Computed values

| Formula | Symmetry | Case | Theory | Remark | Result |
|---|---|---|---|---|---|
| amorphous Si3N4 film surface with NH2 and NH site densities of 4.3 and 4.3 nm⁻², respectively | - | reaction RuO4 → RuO4* (in which the surface's Si-N bond parts) at a full inhibitor layer of CF3COOH (bound by CF3COOH + NH2* → C2O2F3* + NH3; 3.4 per nm²), 1.16 nm² of surface per supercell | rev-vdW-DF2//r2SCAN+rVV10 | not checked against measurements; from a constrained structure, not a true saddle; its edge-sharing tetrahedra may be unusually reactive; one patch of a glass that a learned potential made; the slab has a lower form | apparent activation energy relative to the separated reactants 3.19 eV; transition-state energy relative to the adsorbed state 3.58 eV; E_TS(inhibited) − E_TS(uninhibited), each at its best site 2.86 eV |
| polar orthorhombic (Pca21) ZrO2 with Ga on 6.25% of the cation sites, Sc on 6.25% of the cation sites and compensating vacancies on 3.12% of the O sites | - | stress-free, one quasi-random Zr28Ga2Sc2O62 cell, single domain, axis 1 the long one and 3 along the polarization as counted from fluorite | r2SCAN+rVV10 | the polar phase is strongly distorted; functionals disagree widely | clamped-ion contribution to the piezoelectric constant e33 0.46 C m⁻²; internal-relaxation part of the piezoelectric stress coefficient e33 -2.50 C m⁻² |
| (-121) twin boundary in the monoclinic phase of HfO2 | - | - | r2SCAN | not checked against measurements | work of separation (W_sep) 1.91 J m⁻² |
| pristine anatase TiO2(101) | - | ordered monolayer of the thiol C11H24OS (R-SH → RS* + H*, R = 11-hydroxyundecyl, H* on a surface anion), packing density 5.17 molecules/nm², 2 per supercell | r2SCAN+rVV10 on rev-vdW-DF2 geometries | not checked against measurements; protons moved, so the layer isn't quite the equation's product | reaction energy per molecule relative to the uncoated surface and gas-phase molecules (negative = favorable) -1.87 eV |
| p(2×2)-O/Ir(111) (0.25 ML, fcc hollow) | - | C atom (bonded to 3 H and Si; C-Si 1.91 Å) of intact adsorbed SiMe3(NHSiMe3), θ = 0.98 nm⁻² | r2SCAN ΔSCF on r2SCAN+rVV10 geometries | its lab check passed, but had no case like this | carbon 1s electron binding energy below the Fermi level after calibration against a single experimental peak 282.97 eV |
| 4H-silicon carbide | - | W in an interstitial position, spin magnetic moments of 1 and 0 μB in charge states +3 and +2, respectively | r2SCAN | such values missed their lab check | reorganisation energy λ for q = +3, starting at the q = +2 equilibrium geometry 0.35 eV; Huang–Rhys factor on the q = +3 potential energy surface, starting from the q = +2 structure 9.8; energy of the effective phonon mode at charge +3, 1D configuration coordinate for the +3/+2 transition 28 meV; reorganisation energy λ for q = +2, starting at the q = +3 equilibrium geometry 0.38 eV; Huang–Rhys factor on the q = +2 potential energy surface, starting from the q = +3 structure 11; energy of the effective phonon mode at charge +2, 1D configuration coordinate for the +3/+2 transition 30 meV |
| breakup of surface-bound CH3C into adsorbed CH3 and a C adatom on the aluminum-terminated (110) face of gamma-phase TiAl | - | - | optB88-vdW//rev-vdW-DF2 | the same calculation in rev-vdW-DF2 missed its lab check | activation energy from the adsorbed reactant 1.30 eV |
| bare Ru(0001) surface | - | reaction Ru(EtCp)2 → C14H17Ru* + H* (by C-H scission; Ru(EtCp)2 = bis(ethylcyclopentadienyl)ruthenium) at a full inhibitor layer of iodoethane (bound by EtI → C2H4* + I* + ½ H2; 2.5 per nm²), 1.57 nm² of surface per supercell | r2SCAN+rVV10 | the inhibitors move aside, over an unknown barrier | atoms-in-molecules (AIM) charge of the reacting Ru atom at the transition state 0.12 e; atoms-in-molecules (AIM) charge of the reacting C atom at the transition state -0.25 e; atoms-in-molecules (AIM) charge of the reacting H atom at the transition state -0.03 e |
| polar o-ZrO2 with 6.25% of the cations replaced by Ge | - | (001) epitaxial film, biaxial strain of 0%, alloy modelled by one Zr30Ge2O64 SQS, spatially uniform switching by oxygen transit through the metal planes, via Pbcm | HSE06 on r2SCAN+rVV10 geometries | not checked against measurements | ΔE_sw (switching barrier) 194.4 meV per formula unit |
| C vacancy near the interface of SiO2 on 4H-SiC(1-100) | - | on the 4H-SiC side, 5.6 Å from interface 1, site with 4 Si nearest neighbors | HSE06 | one site in one model; this method missed its lab check | A_iso(29Si) of the atom with the highest spin population, q = -3 -282.3 MHz |
| adsorbed Ni(CH2CHCH2)2 on the Ni-terminated (100) surface of δ-Ni2Si (axis convention b < a < c) | - | - | optB88-vdW//rev-vdW-DF2 | the same calculation in rev-vdW-DF2 missed its lab check on binding energies | harmonic free energy of adsorption at 10 Pa and 200 °C -1.35 eV; harmonic free energy of adsorption at 10 Pa and 300 °C -1.06 eV; harmonic free energy of adsorption at 10 Pa and 400 °C -0.78 eV |
| amorphous SiO2 with 4.1 OH per 100 Å² of surface | - | reaction O-[C5H15N2Si]* + Hf(NMe2)4 → O-Hf(NMe2)3* + [C5H15N2Si]NMe2 (Hf(NMe2)4 = tetrakis(dimethylamido)hafnium) at a full inhibitor layer of tris(dimethylamino)(methyl)silane (bound by SiMe(NMe2)3 + H* → SiC5H15N2* + C2H7N; 1.4 per nm²), surface cell area 1.45 nm², p = 10 Pa | transition-state theory on ωB97M-V//r2SCAN+rVV10 | not checked against measurements; from a constrained structure, not a true saddle; one patch of a glass that a learned potential made; the separated products may be too high; the slab has a lower form; the true top may be higher; with estimated vibrations | log10 of the net rate per site in s⁻¹ at 150 °C, for this reaction in the absence of competing ones -11.5; log10 of the net rate per site in s⁻¹ at 250 °C, for this reaction in the absence of competing ones -10.4; log10 of the net rate per site in s⁻¹ at 350 °C, for this reaction in the absence of competing ones -9.6 |
| an adlayer of SiH on Pt(111) | - | 1.29 nm² cell | rev-vdW-DF2 | the surface itself rearranges; at best metastable in rev-vdW-DF2; may be far too high, as forms that rebuild the surface were set aside | work function Φ at 9.3 nm⁻² 4.39 eV; mean atoms-in-molecules (Bader) net charge per adsorbate at 9.3 per square nanometre 1.19 e; work function Φ at 10.1 nm⁻² 4.35 eV; mean atoms-in-molecules (Bader) net charge per adsorbate at 10.1 per square nanometre 1.19 e |
| HfN (hafnium nitride) | Fm-3m | Zn diffusion by exchange with a vacancy, substitutional on the N site, paired with V_N | RPBE on r2SCAN geometries | the same calculation in r2SCAN missed its lab check | activation energy of diffusion at a fixed vacancy concentration 3.04 eV |
| amorphous indium zinc oxide with an atomic In:Zn ratio of 5:1 | - | O atom (bonded to 3 In at 2.07 to 2.15 Å), pristine, quenched model 2 | r2SCAN with semicore states | such values missed their lab check; a learned potential made the glass | ¹⁷O quadrupole coupling C_Q (eQV_zz/h) 1.96 MHz |
| amorphous In-Ga-Zn oxide (In:Ga:Zn = 5:1:3) | - | O atom (bonded to 2 In, 1 Ga and 1 Zn; 3.77 Å from the defect) at an O vacancy (charge +2; the missing O was bonded to 3 In and 1 Zn; nearest metals In at 2.3 Å, In at 2.7 Å, Zn at 2.7 Å, In at 2.8 Å and In at 3.4 Å) | LAK on r2SCAN geometries | such values missed their lab check; a learned potential made the glass; includes a lasting rearrangement of the glass | ¹⁷O quadrupole coupling C_Q (eQV_zz/h) 1.33 MHz |
| the gas-phase dissociative ionization e⁻ + BH2(PH3) → BH2⁺ + PH3 + 2 e⁻ | - | - | r2SCAN-D4//ωB97X-D3(BJ) | not checked against measurements | 0 K thermochemical threshold energy 10.25 eV |
| RuAl (ruthenium aluminide) | Pm-3m | manganese on a ruthenium site at an antiphase domain boundary lying on (112), shift vector 1/2[11-1], laterally offset from the ideal fault structure | RPBE on r2SCAN geometries | not checked against measurements | E_seg at the site nearest the fault plane, negative for binding -0.237 eV |
| formation of cyclo[CH(O)CH2CHCHCHCHCH2CH]* and H* from cyclo[CH(O)CH2CHCHCHCH2CH2CH]* on the Cu(111) facet | - | - | harmonic transition-state theory on rev-vdW-DF2 | this method missed its lab check on barriers | log10 of the forward rate coefficient in s⁻¹ at 200 °C 7.0; log10 of the forward rate coefficient in s⁻¹ at 300 °C 8.1; log10 of the forward rate coefficient in s⁻¹ at 400 °C 8.9; log10 of the reverse reaction rate per site in s⁻¹ at unit coverages and 300 °C 8.1 |
| 180° domain wall on the (21-30) plane in wurtzite AlN | - | at +1% biaxial strain transverse to the polar axis, IDB* domain wall, kink-to-kink distance 2½ cells, step carried by the kinks already present | r2SCAN+rVV10 | not checked against measurements; small changes of the gap are unreliable | calculated VBM–CBM gap (of a single domain, on the supercell's k-mesh) 4.68 eV; calculated VBM–CBM gap (with the walls, on the supercell's k-mesh) 4.56 eV; valence band edge relative to the single-domain value 0.09 eV; conduction band edge energy referenced to the single-domain conduction band edge -0.03 eV |
| ordered Hf0.5Zr0.5O2 | Pc | Mg-on-Hf substitution, spin magnetic moments of 1 and 0 μB in charge states -1 and -2, respectively | HISS | one charge is never the lowest (negative U); the host also self-traps holes; from an extrapolated curve; such barriers missed their lab check, and real ones can be far lower | classical h⁺ capture barrier (CCD curve crossing, q_initial = -2) 0.01 eV |
| Ti (titanium) | P6_3/mmc | 1/3[2-1-10](0001) slip | LDA on r2SCAN geometries | not checked against measurements; the true top may lie between two points | unstable stacking fault energy γ_usf with in-plane relaxation also allowed 396 mJ/m² |
| reaction Mo((CH3)3CN)2(N(CH3)2)2* → Mo(CH3C(CH2)(CH3)N)((CH3)3CN)(N(CH3)2)2* + H* on Mo(321) precovered with 5.4 Al per nm² | - | slab area 1.67 × 10⁻¹⁴ cm² per cell | r2SCAN+rVV10//rev-vdW-DF2 | the same calculation in rev-vdW-DF2 missed its lab check on clean surfaces' barriers | activation energy from the adsorbed reactant 0.82 eV; transition-state level on the energy profile, with the gas-phase reactant as zero -2.60 eV |
| the reaction cyclo[CH(O)CHCH2CH2CHCH]* → chd* + O* on Rh(211) | - | chd: 1,3-cyclohexadiene | optB88-vdW//rev-vdW-DF2 | the same calculation in rev-vdW-DF2 missed its lab check | activation energy from the adsorbed reactant 0.40 eV |